Simulation summary

Task: estimate the r²SCAN result for IrRhSrSi$_2$ in I$\bar{4}$m2.
Answer: L* value 71, a* value 0.00, colour coordinate b* 5 and CIE 1976 a,b chroma 5

Q: What does r²SCAN give for BaRh2Zn3 in Cmcm?
A: The stiffness coefficient c$_{44}$ is 41.9 GPa, the stiffness coefficient c$_{55}$ is 23.5 GPa and the stiffness coefficient c$_{66}$ is 13.1 GPa.

Task: estimate the r2SCAN+rVV10 shifted to the HSE06 gap result for CdC$_{10}$N$_2$H$_8$Br$_2$ in Cmmm.
Answer: direct absorption edge (α = 1 μm⁻¹) 3.49 eV, theoretical offset of the absorption onset above the band gap 0.45 eV, direct absorption edge (α = 10 μm⁻¹) 4.57 eV, direct absorption coefficient at 589 nm 0.00 per μm and theoretical maximum power conversion efficiency of a 0.5 μm thick solar cell from direct absorption 1.1 %

Q: What does r2SCAN+rVV10 give for NaTl2YCl6 in P21/c?
A: The average volume per atom is 28.0 Å³ per atom.

Q: What does r2SCAN+rVV10 give for C$_{13}$H$_{16}$N$_4$OS in P$\bar{1}$?
A: The average volume per atom is 9.2 Å³ per atom.

Task: estimate the r²SCAN result for Rh3HoC in #221.
Answer: reflection dip wavelength λ$_{dip}$ 740 nm and dip reflectivity R$_{dip}$ 48 %

Q: What does r²SCAN give for K3InO3 in P-1?
A: The formation energy per atom is -1.56 eV per atom.

Task: estimate the HSE result for FeBa$_3$S$_5$ in Pnma.
Answer: theoretical spin-resolved band gap (one channel) 2.61 eV